- gaseous HfCl2(NEt2), name: dichloro(diethylamido)hafnium: ωB97X-D3(BJ) Hirshfeld charge q(Hf) 0.52 e, minimum Hirshfeld charge on a single Cl atom -0.24 e, highest net charge on an individual chlorine atom from Hirshfeld population analysis -0.23 e, sum of Hirshfeld atomic charges over the diethylamido ligand -0.06 e, Hirshfeld spin on Hf 0.93, Hirshfeld spin on each Cl 0.02
- gaseous HfF4(NH3)⁺, doublet, in loosely held pieces, cation of: amminetetrafluorohafnium: ωB97X-D3(BJ) Hirshfeld charge q(Hf) 1.13 e, minimum Hirshfeld charge on a single F atom -0.24 e, highest net charge on an individual fluorine atom from Hirshfeld population analysis -0.22 e, Hirshfeld spin on Hf 0.00, Hirshfeld spin on each F 0.00
- gaseous HfBr2⁺, doublet, cation of: hafnium dibromide: ωB97X-D3(BJ) Hirshfeld charge q(Hf) 0.94 e, Hirshfeld charge q(Br) per atom 0.03 e, Hirshfeld spin on Hf 0.97, Hirshfeld spin on each Br 0.01
- gaseous HfF4(C2H4), name: (ethylene)tetrafluorohafnium: ωB97X-D3(BJ) Hirshfeld charge q(Hf) 0.93 e, Hirshfeld charge q(F) per atom -0.27 e, Hirshfeld charge on the C2H4 ligand 0.16 e
- gaseous HfCl3(dmp), name: trichloro(3-dimethylaminopropyl)hafnium: ωB97X-D3(BJ) Hirshfeld charge q(Hf) 0.59 e, Hirshfeld charge q(Cl) per atom -0.23 e, Hirshfeld charge on the 3-dimethylaminopropyl ligand 0.07 e
- gaseous Hf(MeCp)2(OMe)⁻, singlet, anion of: methoxobis(methylcyclopentadienyl)hafnium: ωB97X-D3(BJ) (remark: more diffuse functions might bind the anion more) Hirshfeld charge q(Hf) 0.34 e, least positive Hirshfeld charge on one methylcyclopentadienyl ligand -0.51 e, most positive Hirshfeld charge on one methylcyclopentadienyl ligand -0.49 e, net Hirshfeld charge on the methoxide ligand -0.34 e
- gaseous Hf(MeCp)2Me(OMe), name: methoxo(methyl)bis(methylcyclopentadienyl)hafnium: ωB97X-D3(BJ) Hirshfeld charge q(Hf) 0.56 e, least positive Hirshfeld charge on one methylcyclopentadienyl ligand -0.05 e, most positive Hirshfeld charge on one methylcyclopentadienyl ligand -0.03 e, total Hirshfeld charge of the methyl group -0.25 e, net Hirshfeld charge on the methoxide ligand -0.23 e
- gaseous Hf(NMe2)2(NEtMe)⁺, singlet, cation of: bis(dimethylamido)(ethylmethylamido)hafnium: ωB97X-D3(BJ) Hirshfeld charge q(Hf) 0.93 e, q_Hirshfeld per NMe2 ligand 0.02 e, net charge on the NEtMe moiety from Hirshfeld population analysis 0.04 e
- gaseous HfCp2(OH)⁻, singlet, anion of: bis(cyclopentadienyl)(hydroxo)hafnium: ωB97X-D3(BJ) (remark: more diffuse functions might bind the anion more; the ion is at best metastable) Hirshfeld charge q(Hf) 0.30 e, least positive Hirshfeld charge on one cyclopentadienyl ligand -0.51 e, most positive Hirshfeld charge on one cyclopentadienyl ligand -0.47 e, q_Hirshfeld(OH) -0.32 e
- gaseous Hf(NCO)4⁺, doublet, cation of: tetrakis(isocyanato)hafnium: ωB97X-D3(BJ) Hirshfeld charge q(Hf) 1.07 e, least positive Hirshfeld charge on one isocyanato ligand -0.13 e, most positive Hirshfeld charge on one isocyanato ligand 0.10 e, Hirshfeld spin on Hf -0.02, lowest Hirshfeld spin population on one isocyanato ligand 0.00, highest Hirshfeld spin population on one isocyanato ligand 0.51
- gaseous HfCl3(OSiMe3), name: trichloro(trimethylsiloxo)hafnium: ωB97X-D3(BJ) Hirshfeld charge q(Hf) 0.72 e, Hirshfeld charge q(Cl) per atom -0.20 e, Hirshfeld charge on the trimethylsiloxo ligand -0.13 e
- gaseous HfCl2(OtBu), name: (tert-butoxo)dichlorohafnium: ωB97X-D3(BJ) Hirshfeld charge q(Hf) 0.58 e, Hirshfeld charge q(Cl) per atom -0.23 e, Hirshfeld charge on the tert-butoxide ligand -0.12 e, Hirshfeld spin on Hf 0.94, Hirshfeld spin on each Cl 0.02, Hirshfeld spin on the OC(CH3)3 fragment 0.02
- gaseous Hf(SiMe3)(OMe)3⁻, doublet, anion of: trimethoxo(trimethylsilyl)hafnium: ωB97X-D3(BJ) (remark: the ion is at best metastable) Hirshfeld charge q(Hf) 0.48 e, Hirshfeld charge on the trimethylsilyl ligand -0.50 e, lowest net charge (Hirshfeld) on an individual methoxido ligand -0.37 e, highest Hirshfeld charge on a methoxy ligand -0.31 e, Hirshfeld spin on Hf 0.71, Hirshfeld spin population on the trimethylsilyl ligand 0.17
- gaseous HfCp2Me2⁺, doublet, cation of: bis(cyclopentadienyl)dimethylhafnium: ωB97X-D3(BJ) Hirshfeld charge q(Hf) 0.59 e, Hirshfeld charge per Cp ligand 0.16 e, least positive Hirshfeld group charge among the methyl ligands -0.18 e, most positive methyl ligand charge (Hirshfeld) 0.26 e, Hirshfeld spin on Hf 0.14, lowest Hirshfeld spin population on one cyclopentadienyl ligand 0.01
- gaseous HfCl3(NSi2H6)⁺, doublet, cation of: trichloro(disilylamido)hafnium: ωB97X-D3(BJ) Hirshfeld charge q(Hf) 0.77 e, Hirshfeld charge q(Cl) per atom -0.09 e, Hirshfeld charge on the disilylamido ligand 0.51 e, Hirshfeld spin on Hf 0.03, Hirshfeld spin on each Cl 0.02, Hirshfeld spin population on the disilylamido ligand 0.93
- gaseous HfF(NMe2), name: (dimethylamido)fluorohafnium: ωB97X-D3(BJ) Hirshfeld charge q(Hf) 0.41 e, Hirshfeld charge q(F) -0.28 e, Hirshfeld charge on the NMe2 ligand -0.12 e